{"formula": "cubic LaAuSn(110) slab", "sg": "F-43m, No. 216", "case": "4.9 Å slab", "xc": "TASK", "IP [eV]": 2.86}
{"formula": "monoclinic Li2CaBr4(010) slab", "sg": "C2/m, No. 12", "case": "8.5 Å slab", "xc": "DFT (PBEsol)", "IP [eV]": 6.68}
{"formula": "monoclinic Mg2Cd2STe3(010) slab", "sg": "Cm, No. 8", "case": "4.4 Å slab", "xc": "r2SCAN+D4", "IP [eV]": 6.07}
{"formula": "monoclinic WMoSSe3", "sg": "P21/m, No. 11", "case": "two-dimensional crystal, 4L", "xc": "r2SCAN+D3(BJ)-ATM", "IP [eV]": 5.00}
{"formula": "monoclinic yttrium niobate(010) slab", "sg": "P2/c, No. 13", "case": "16.2 Å slab", "xc": "HSEsol", "IP [eV]": 8.20}
{"formula": "rhombohedral Y2CI2", "sg": "R-3m, No. 166", "case": "two-dimensional crystal, 2L", "xc": "HSE06+D3", "IP [eV]": 5.61}
{"formula": "AgInTiS3", "case": "(010) thin film, ca. 8 Å thick, in the ordered crystal's own setting, outermost In sites occupied by Li", "xc": "vdW-DF3-opt1", "IP [eV]": 4.60}
{"formula": "Ba2MgS2I2", "sg": "I4/mmm", "case": "(100) surface, 5.0 Å film", "xc": "WC", "IP [eV]": 5.38}
{"formula": "monoclinic Hf2N2O(100) slab", "sg": "C2/m, No. 12", "case": "17.7 Å slab", "xc": "DFT (r2SCAN)", "IP [eV]": 4.97}
{"formula": "orthorhombic Pb2SnSe3(010) slab", "sg": "Cmmm, No. 65", "case": "9.1 Å slab", "xc": "SCAN+rVV10", "IP [eV]": 4.25}
{"formula": "trigonal MgCrF6(11-20) slab", "sg": "P312, No. 149", "case": "7.2 Å slab", "xc": "hybrid DFT (HSE06)", "remark": "doubtful: this k-mesh is coarse for a metal", "IP [eV]": 9.43}
{"formula": "cadmium chloride", "case": "V_{Cd}⁰ in a sheet, 36 atoms/cell", "xc": "DFT (r2SCAN)", "IP [eV]": 8.33}
{"formula": "HfPt2S3Se3", "case": "Te substituting for S (site 2 of 3) in a sheet, 1 in 9", "xc": "HSE12s", "IP [eV]": 6.02}
{"formula": "orthorhombic LaTaN2O(010) slab", "sg": "Pmc21, No. 26", "case": "11.3 Å slab", "xc": "DFT (PBEsol)", "IP [eV]": 4.96}
{"formula": "lithium chloride", "case": "(110) thin film, roughly 12 Å in thickness, outermost Li sites occupied by Ag", "xc": "N12-SX", "IP [eV]": 6.66}
{"formula": "orthorhombic K2LiGaAs2(110) slab", "sg": "Cmce, No. 64", "case": "9.6 Å slab", "xc": "optB88-vdW", "IP [eV]": 3.45}